PtPd₂Al(101) slab (I4/mcm), 6.7 Å film by r2SCAN → mean distance to the nearest neighbour 2.534 Å, distance between the film's outermost nuclei 4.827 Å, shortest distance between two atoms 2.506 Å
Y₅Bi₄Se(110) slab (I4/m), 13.7 Å film by r2SCAN → mean distance to the nearest neighbour 3.001 Å, distance between the film's outermost nuclei 12.83 Å, shortest distance between two atoms 2.827 Å
Ge₁₁C(100) slab (C2), 12.2 Å film by r2SCAN → mean distance to the nearest neighbour 2.307 Å, distance between the film's outermost nuclei 10.63 Å, shortest distance between two atoms 1.999 Å
Pd₂AuBi, film, in (110) orientation,, about 9 Å thick, with Ag for the outermost Au by PBEsol → mean distance to the nearest neighbour 2.774 Å, height between the outermost atoms 7.498 Å, distance from a replaced site to the nearest atom of the rest of the film 2.790 Å
RuPtNi₂(100) slab (I4̄m2), 3.6 Å film by r2SCAN → mean distance to the nearest neighbour 2.469 Å, distance between the film's outermost nuclei 2.077 Å, shortest distance between two atoms 2.445 Å
Fe₄Pd₄Ni(001) slab (I4/mmm), 7.2 Å film by r2SCAN → mean distance to the nearest neighbour 2.516 Å, distance between the film's outermost nuclei 5.459 Å, shortest distance between two atoms 2.446 Å
1T-HfSe2 (P-3m1), sheet, 2 layers by r2SCAN+D3(BJ) → mean distance to the nearest neighbour 2.664 Å, height between the outermost atoms 9.329 Å, mean spacing of the layers 6.223 Å
CaLa₂ThN₄(100) slab (I4/mmm), 10.2 Å film by HSE06 → mean distance to the nearest neighbour 2.387 Å, distance between the film's outermost nuclei 7.754 Å, shortest distance between two atoms 2.310 Å
PdNi2 (Immm), (100) surface, 6.5 Å film by PBEsol → mean distance to the nearest neighbour 2.439 Å, distance between the film's outermost nuclei 5.229 Å, shortest distance between two atoms 2.402 Å
Ba₄PdCuZn₂(112̄0) slab (P6̄m2), 11.2 Å film by r2SCAN → mean distance to the nearest neighbour 2.896 Å, distance between the film's outermost nuclei 9.193 Å, shortest distance between two atoms 2.453 Å
PtNiCu₃(010) slab (Imm2), 3.5 Å film by r2SCAN → mean distance to the nearest neighbour 2.429 Å, distance between the film's outermost nuclei 2.636 Å, shortest distance between two atoms 2.385 Å
MgIr₂Sn₂, film, in (101̄0) orientation,, about 12 Å thick (on the ordered crystal's own axes), with Co for the outermost Ir by PBEsol → mean distance to the nearest neighbour 2.613 Å, height between the outermost atoms 10.24 Å, distance from a replaced site to the nearest atom of the rest of the film 2.492 Å
BaCu₂GaS₄(100) slab (I4̄2m), 15.8 Å film by r2SCAN → mean distance to the nearest neighbour 2.373 Å, shortest distance between two atoms 2.200 Å
PdAg₅(010) slab (Cmmm), 12.0 Å film by r2SCAN → mean distance to the nearest neighbour 2.834 Å, distance between the film's outermost nuclei 10.02 Å, shortest distance between two atoms 2.820 Å
Fe (R-3m), (0001) surface, 3.9 Å film by PBEsol → mean distance to the nearest neighbour 2.270 Å, distance between the film's outermost nuclei 1.787 Å, shortest distance between two atoms 2.270 Å
LaRhPdP₂, film, in (100) orientation,, about 8 Å thick (on the ordered crystal's own axes), with Nd for the outermost La by PBEsol → mean distance to the nearest neighbour 2.475 Å, height between the outermost atoms 6.657 Å, distance from a replaced site to the nearest atom of the rest of the film 2.929 Å
GaAlSe₃(112̄0) slab (R3c), 12.9 Å film by PBEsol → mean distance to the nearest neighbour 2.439 Å, distance between the film's outermost nuclei 12.54 Å, shortest distance between two atoms 2.344 Å
Zr₂Ag₄Zn₃(001) slab (Fmmm), 13.4 Å film by r2SCAN → mean distance to the nearest neighbour 2.703 Å, distance between the film's outermost nuclei 11.40 Å, shortest distance between two atoms 2.506 Å
WMoS2Te2 (Pm), sheet, 2 layers by r2SCAN+D3(BJ) → mean distance to the nearest neighbour 2.513 Å, height between the outermost atoms 10.06 Å, mean spacing of the layers 6.696 Å
CdHg₃ZnTe₅(112̄0) slab (R3m), 6.8 Å film by r2SCAN → mean distance to the nearest neighbour 2.737 Å, distance between the film's outermost nuclei 5.067 Å, shortest distance between two atoms 2.591 Å
Ti₃Mo₃Al₂(101̄0) slab (R32), 10.2 Å film by r2SCAN → mean distance to the nearest neighbour 2.546 Å, distance between the film's outermost nuclei 8.834 Å, shortest distance between two atoms 2.450 Å
TiHfNbC₃(110) slab (I4mm), 8.9 Å film by r2SCAN → mean distance to the nearest neighbour 2.157 Å, distance between the film's outermost nuclei 6.881 Å, shortest distance between two atoms 2.062 Å
In2GeSTe2 (P3m1), (11-20) surface, 8.3 Å film by PBEsol → mean distance to the nearest neighbour 2.675 Å, distance between the film's outermost nuclei 7.343 Å, shortest distance between two atoms 2.387 Å
Nb3CN2 (P-62m), (10-10) surface, 8.9 Å film by r2SCAN → mean distance to the nearest neighbour 2.152 Å, distance between the film's outermost nuclei 7.243 Å, shortest distance between two atoms 2.055 Å
PtS₂ (platinum disulfide) (P6₃mc), freestanding sheet, 2 layers by r2SCAN+D3(BJ) → mean distance to the nearest neighbour 2.385 Å, height between the outermost atoms 7.844 Å, mean spacing of the layers 5.361 Å
Hf₂ZrIrAu₂Al₃(010) slab (Amm2), 11.6 Å film by r2SCAN → mean distance to the nearest neighbour 2.608 Å, distance between the film's outermost nuclei 10.18 Å, shortest distance between two atoms 2.525 Å
Mo₃MnGa₂C₂(112̄0) slab (P3m1), 6.0 Å film by r2SCAN → mean distance to the nearest neighbour 2.166 Å, distance between the film's outermost nuclei 4.836 Å, shortest distance between two atoms 1.952 Å
PtPdSi(010) slab (Amm2), 3.7 Å film by r2SCAN → mean distance to the nearest neighbour 2.339 Å, distance between the film's outermost nuclei 2.843 Å, shortest distance between two atoms 2.301 Å
Nb5Al3, (101) film, about 11 Å thick, with Ta for the outermost Nb by PBEsol → mean distance to the nearest neighbour 2.668 Å, height between the outermost atoms 9.528 Å, distance from a replaced site to the nearest atom of the rest of the film 2.670 Å
PuCl₃ (plutonium trichloride) (P6₃/m), (0001) slab, 4.2 Å film by PBEsol → mean distance to the nearest neighbour 2.700 Å, distance between the film's outermost nuclei 2.883 Å, shortest distance between two atoms 2.700 Å
Sc₃Pt₂In(101) slab (P4/mmm), 12.6 Å film by r2SCAN → mean distance to the nearest neighbour 2.752 Å, distance between the film's outermost nuclei 11.29 Å, shortest distance between two atoms 2.578 Å
VOF₃ (vanadium oxytrifluoride) (Cmc2₁), freestanding sheet, 2 layers by HSE06+D3 → mean distance to the nearest neighbour 1.672 Å, height between the outermost atoms 7.508 Å, mean spacing of the layers 4.270 Å